Simulation summary

SrCaAu4Al2 in C2/m
functional: mBEEF
density of states within about 0.4 eV of the Fermi energy: 0.397 states/eV per atom

MgCdTeS in Cm
functional: r²SCAN
Debye temperature ΘD from the average sound velocity: 211.4 K

rock-salt TaC in Fm-3m, (001) surface, 11.1 Å film
functional: rev-vdW-DF2
remark: doubtful: it includes the strain energy of another functional's geometry
E_surf: 1.98 J m⁻²
measured: TaC (phase not stated): mean surface energy 1.29 J/m² (1373 K)

HfVN₂ in P4/mmm
functional: r²SCAN
density of states within about 0.4 eV of the Fermi energy: 0.762 states/eV per atom

Mg3YZn3 in P63/m, (0001) surface, 4.5 Å film
functional: GGA-PBEsol
work function Φ: 3.99 eV

HgTl₂SnI₄(010) in C2/m, 4.6-Å-thick slab
functional: HSE06
computed Eg (direct): 3.002 eV

LaRhNiGa₂ in P4/nmm
functional: r²SCAN
density of states within about 0.2 eV of the Fermi energy: 0.517 states/eV per atom

Ag₄Sn₂Se₅(101̄1) in R3̄m, 7.2-Å-thick slab
functional: BLYP
work function Φ: 4.86 eV

HfTaGe(001) in P4/nmm, 14.8-Å-thick slab
functional: HSE06
work function Φ: 2.77 eV

Mg5Pd4In4 in I4/m
functional: HSE06
remark: doubtful: it includes the strain energy of another functional's geometry
formation energy from the elements: -0.56 eV/atom

PdPtOCl₂ in C2/c
functional: r²SCAN
mean bond length at the Pd site for 2-fold coordination: 2.028 Å
mean bond length at the Pt site for 2-fold coordination: 2.027 Å

Cs₂HgSnTe₄(100) in I4̄2m, 9.0-Å-thick slab
functional: PET-OMat-S (machine-learned potential)
E_surf: 0.11 J m⁻²

CaZnO₂ in Pnma, substitutional silver impurity at the calcium site, on 1 of 8 sublattice sites
functional: LDA
net spin magnetisation per cell: 0.986 Bohr magnetons
maximum spin magnetic moment on a single atom: 0.312 Bohr magnetons

Ga₂V₂O₇ in C2/m
functional: r²SCAN+rVV10
volume per atom: 11.5 Å³ per atom

Ca₂Fe₂Ge₂N in C2/m
functional: GGA-PBEsol
density of states within about 0.2 eV of the Fermi energy: 0.478 states/eV per atom
isotropic shear modulus μ (Hill approximation): 57.97 GPa
modulus of elasticity (Hill average): 143.0 GPa
isotropic Poisson ratio (VRH): 0.233
longitudinal sound speed in the polycrystalline material: 5.641 km/s
transverse wave speed cT in a polycrystalline solid: 3.327 km/s

In3Ga5Se4S4 in Pm, sheet, 2 layers
functional: r²SCAN+D3(BJ)
remark: doubtful
electron affinity (EA): 4.02 eV

SrZn₃ in C2/m, substitutional lithium impurity at the zinc site (site 3 of 3), on 1 of 27 sublattice sites
functional: r²SCAN
substitutional energy: 0.17 eV

Hf₄SiP in P4/mcc, substitutional tantalum impurity at the hafnium site, on 1 of 16 sublattice sites
functional: rev-vdW-DF2
density of states within about 0.4 eV of the Fermi energy: 0.419 states/eV per atom

AgP₃O₈ in C2/m, substitutional platinum impurity at the silver site, on 1 of 4 sublattice sites
functional: r²SCAN+D3(BJ)
remark: doubtful: it relaxed to a cell whose proportions differ from the given one's by over 8%
substitutional energy: 3.07 eV

LaSnSe(100) in P4/nmm, 8.4-Å-thick slab
functional: r²SCAN+SOC
E_surf: 0.85 J m⁻²

W₄Pt₄Ag₃Au in I4mm
functional: SCAN+rVV10
remark: doubtful: it includes the strain energy of another functional's geometry
formation energy from the elements: -0.16 eV/atom

Mn₂CoSi in Pmmm
functional: EV93
remark: doubtful
density of states within about 0.4 eV of the Fermi energy: 0.579 states/eV per atom
spin polarization ratio near the Fermi energy: 81.44 %
maximum spin magnetic moment on a single atom: 2.869 Bohr magnetons

neptunium tribromide(0001) in P6₃/m, 6.5-Å-thick slab
functional: HSE06
maximum spin magnetic moment on a single atom: 3.855 Bohr magnetons

KAlSeS in C2
functional: HSE06+BSE
optical reflectance for 589 nm light: 13.42 %
optical constant n at 589 nm: 2.156

Sr2IrCo in R3m
functional: SevenNet-l3i5 (machine-learned potential)
volume per atom: 32.1 Å³ per atom

Ba₂ZnIn in I4/mmm
functional: SCAN+rVV10
density of states within about 0.4 eV of the Fermi energy: 0.696 states/eV per atom

LaFeSi₂(001) in Cmcm, 10.0-Å-thick slab
functional: r²SCAN
remark: doubtful: it includes the strain energy of another functional's geometry
E_surf: 1.36 J m⁻²

HfTa₄C₄ in I4/m
functional: GGA-PBEsol
volume per atom: 12.3 Å³ per atom

Al₃BNP₃(010) in Cm, 3.5-Å-thick slab
functional: GGA-PBEsol
ionization potential (IP): 5.79 eV

ordered InAs₀.₄Sb₀.₆(112̄0) in R3̄m, 8.2-Å-thick slab
functional: LDA
remark: doubtful: it includes the strain energy of another functional's geometry
E_surf: 0.62 J m⁻²

Sc₂SbS in R3̄m, substitutional selenium impurity at the sulfur site, on 1 of 7 sublattice sites
functional: r²SCAN
unit cell dimension a: 3.900 Å
cell length c: 19.59 Å
avg. dopant–NN distance (6 neighbors): 2.768 Å
relative change in volume per atom: 1.019 %

Ti₆Ir₇Al₁₆ in Fm3̄m, substitutional rhodium impurity at the iridium site (site 2 of 2), on 1 of 7 sublattice sites
functional: r²SCAN
density of states within about 0.4 eV of the Fermi energy: 0.511 states/eV per atom